Computed values

Cu3 In4 (C2/m, no. 12) / DFT-PBEsol / mean distance from the Cu site to its 8 nearest neighbours 2.665 Å